{"compound": "ordered GeTe₀.₇₅S₀.₂₅ (010)", "space_group": "No. 13", "system": "Te termination above Ge₂S", "method": "r²SCAN+rVV10", "mean tensile surface stress (τ11 + τ22)/2 [N/m]": 0.4}
{"compound": "ordered Hf₁.₅Ti₀.₅N (010)", "space_group": "No. 38", "system": "Hf termination above HfTiN₂", "method": "DFT (r2SCAN)", "mean tensile surface stress (τ11 + τ22)/2 [N/m]": 2.2}
{"compound": "Ge₃Sm₂Zn₆ (10-10)", "space_group": "No. 189", "system": "Ge termination above Sm", "method": "DFT (r2SCAN)", "mean tensile surface stress (τ11 + τ22)/2 [N/m]": -0.1}
{"compound": "FeNi₂O₄ (100)", "space_group": "No. 227", "system": "half a layer of Fe termination above Ni₂O₄", "method": "DFT (r2SCAN)", "mean tensile surface stress (τ11 + τ22)/2 [N/m]": 0.5}
{"compound": "Cr₃Si (trichromium silicide)", "space_group": "No. 223", "system": "(100) slab, half a layer of Cr termination above Cr₂Si", "method": "DFT (r2SCAN)", "mean tensile surface stress (τ11 + τ22)/2 [N/m]": -1.8}
{"compound": "Au₃BaGe (100)", "space_group": "No. 129", "system": "half a layer of BaAuGe termination above 2 Au", "method": "DFT (r2SCAN)", "mean tensile surface stress (τ11 + τ22)/2 [N/m]": 0.4}
{"compound": "Gd₅Ir₂ (001)", "space_group": "No. 15", "system": "GdIr termination above Gd", "method": "DFT (r2SCAN)", "mean tensile surface stress (τ11 + τ22)/2 [N/m]": 0.9}
{"compound": "K2(OH)Br", "space_group": "P21/m", "system": "(100) surface, ending in H over Br", "method": "DFT (r2SCAN)", "mean tensile surface stress (τ11 + τ22)/2 [N/m]": 0.0}
{"compound": "Au₂PdY (100)", "space_group": "No. 59", "system": "Au2PdY termination above Au2PdY", "method": "DFT (r2SCAN)", "mean tensile surface stress (τ11 + τ22)/2 [N/m]": 1.6}
{"compound": "Ga₄V₂Zr (100)", "space_group": "No. 139", "system": "2 Ga termination above ZrV₂", "method": "DFT (r2SCAN)", "mean tensile surface stress (τ11 + τ22)/2 [N/m]": 2.8}
{"compound": "In₅Th₃ (110)", "space_group": "No. 63", "system": "In termination above In and 2 Th", "method": "DFT (r2SCAN)", "mean tensile surface stress (τ11 + τ22)/2 [N/m]": 0.6}
{"compound": "Ba₆CuPd (10-10)", "space_group": "No. 163", "system": "half a layer of Ba₄Pd₂ termination above Ba₄Cu", "method": "DFT (r2SCAN)", "mean tensile surface stress (τ11 + τ22)/2 [N/m]": 0.1}
{"compound": "CdZn4Te4Se", "space_group": "Imm2", "system": "(010) surface, ending in Zn over Te, Te, Zn and CdSe", "method": "r²SCAN+rVV10", "mean tensile surface stress (τ11 + τ22)/2 [N/m]": 0.0}
{"compound": "BaCuSi (110)", "space_group": "No. 198", "system": "half a layer of Ba termination above BaCuSi", "method": "DFT (r2SCAN)", "mean tensile surface stress (τ11 + τ22)/2 [N/m]": 0.6}
{"compound": "V8Cr2Ir", "space_group": "C2/m", "system": "(51-1) surface, ending in V8Cr2Ir over V8Cr2Ir", "method": "DFT (r2SCAN)", "mean tensile surface stress (τ11 + τ22)/2 [N/m]": 3.2}
{"compound": "Au₂Ba₈NiPd (010)", "space_group": "No. 10", "system": "half a layer of Ba₂Pd termination above Ba₂Au", "method": "DFT (r2SCAN)", "mean tensile surface stress (τ11 + τ22)/2 [N/m]": 0.2}
{"compound": "NiRuY₂ (100)", "space_group": "No. 123", "system": "half a layer of NiRu termination above 2 Y", "method": "DFT (r2SCAN)", "mean tensile surface stress (τ11 + τ22)/2 [N/m]": -0.3}
{"compound": "LaFeSi2", "space_group": "Cmcm", "system": "(100) surface, ending in LaFeSi2 over LaFeSi2", "method": "DFT (r2SCAN)", "mean tensile surface stress (τ11 + τ22)/2 [N/m]": 1.5}
{"compound": "YScN2", "space_group": "R-3m", "system": "(10-17) surface, ending in half a plane of Sc over N", "method": "DFT (r2SCAN)", "mean tensile surface stress (τ11 + τ22)/2 [N/m]": 0.7}
{"compound": "Ba₂Se₄SnSr (111)", "space_group": "No. 10", "system": "Ba2Se4SnSr termination above Ba2Se4SnSr", "method": "r²SCAN+rVV10", "mean tensile surface stress (τ11 + τ22)/2 [N/m]": 0.3}
{"compound": "Ca2Zn3Si", "space_group": "Fmmm", "system": "(111) surface, ending in 2 Zn over 2 Ca", "method": "DFT (r2SCAN)", "mean tensile surface stress (τ11 + τ22)/2 [N/m]": 0.3}
{"compound": "Ir₂La₃ (0001)", "space_group": "No. 148", "system": "half a layer of La termination above 3 La", "method": "DFT (r2SCAN)", "mean tensile surface stress (τ11 + τ22)/2 [N/m]": 1.1}
{"compound": "La5Ir2", "space_group": "C2/c", "system": "(110) surface, ending in half a plane of La over half a plane of La and Ir", "method": "DFT (r2SCAN)", "mean tensile surface stress (τ11 + τ22)/2 [N/m]": 0.4}
{"compound": "AsBeLi (101)", "space_group": "No. 129", "system": "Li termination above Be", "method": "DFT (r2SCAN)", "mean tensile surface stress (τ11 + τ22)/2 [N/m]": 0.5}